| compound | symmetry | case | functional | remark | result |
|---|---|---|---|---|---|
| In-Ga-Zn oxide (amorphous, 1:3:2 metal atomic ratio) | - | O atom (bonded to 2 Ga and 2 Zn; 3.79 Å from the defect) at an O vacancy holding one H (charge -1; as H on metal; the missing O was bonded to 2 In, 1 Ga and 1 Zn; nearest metals In at 2.0 Å, In at 2.2 Å, Ga at 2.2 Å, Zn at 2.3 Å and Ga at 3.5 Å) | HSE06 on r²SCAN geometries | such values missed their lab check; a learned potential made the glass; metals trap two of the electrons, and in HSE06 such forms are almost never as stable as charge +1; the sign means little, as η is near 1 | ¹⁷O NMR quadrupolar coupling parameter C_Q 3.16 MHz |
| non-crystalline Ta2O5 | - | reaction Ta-O + H2 → Ta-H + H-O of one molecule with one Ta-O bond, transition structure for scission of a representative 1.95 Å bond in a 145° Ta–O–Ta bridge, target Ta bound to 6 O, departing O to 2 Ta | r²SCAN+rVV10 | a learned potential made the glass; other bonds change too; reducing the cations instead may be far more favourable; the attacked bond doesn't fully break; a higher saddle may lie on the way; the search may have missed a lower form | imaginary normal-mode frequency with the remainder of the glass matrix immobilized 370 1/cm; Ta–O distance for the scissile bond (attacked to departing atom) 2.16 angstrom; interatomic distance from the attacked Ta center to the attacking H of the reacting molecule 1.91 angstrom; attacking hydrogen–transferred hydrogen separation 3.64 angstrom; d(O_leaving–H_transferred) 1.20 angstrom |
| HfF4 on O-terminated TiN(111), with a full O layer occupying the next N layer's sites | - | molecularly adsorbed at 1.08 per nm² | r²SCAN+rVV10 | partly dissociated, with a bond stretched by over 18%; an idealized termination; at best metastable, as a reacted form is lower in r2SCAN+rVV10; a bond of the surface opens | surface deformation energy 2.08 eV; adsorbate distortion energy 3.08 eV; adsorbate-surface interaction energy relative to the deformed fragments -6.28 eV; non-local dispersion part of the adsorption energy -0.25 eV; zero-point vibrational energy difference upon adsorption 0.03 eV; ω_max of the adsorbate (harmonic) 686 1/cm |
| rutile TiO2 with 2 La for Ti and 1 O vacancy in 12 formula units | - | lowest arrangement found, stress-free, space group P1 | DD-PBE0 on r²SCAN+rVV10 geometries | not checked against measurements; the rutile cell is probably only metastable; the rutile cell is partly reconstructed; the rutile cell can't hold a distortion that may lower it | theoretical energy band gap 3.87 eV |
| tetragonal PbTiO3 | P4mm | Na on Pb's site, in the growth that favours it most, with chemical potentials relative to the elements of -2.38 eV for Na and -1.43 eV for Pb | r²SCAN with HSE06 band edges + a hydrogenic model with r²SCAN's band mass | not checked against measurements | E_form at the VBM (q = 0) 1.31 eV |
| barium-doped Hf0.5Zr0.5O2 in the polar Pca2_1 phase, Ba on 3.12% of cation sites with compensating V_O on 1.56% of O sites | - | zero stress, one Zr16Hf15BaO63 special quasirandom structure (SQS) | r²SCAN | not checked against measurements | lattice constant a 5.288 angstrom; lattice constant b 5.054 angstrom; lattice constant c 5.107 angstrom |
| Σ5 (310) symmetric tilt grain boundary about the [001] axis in L12 Al3Sc, with Ti substituting for Sc | - | solute concentration per unit boundary area: 0.95 nm⁻² | r²SCAN | not checked against measurements | E_seg (best site, relative to the matching site in bulk Al3Sc, negative if bound) -0.25 eV |
| the gas-phase dissociative ionization e⁻ + SnCl4(NH3) → SnCl4 + NH3⁺ + 2 e⁻ | - | - | B2GP-PLYP-D3(BJ)//ωB97X-D3(BJ) | not checked against measurements | thermodynamic energy threshold E_thr at 0 K 10.66 eV |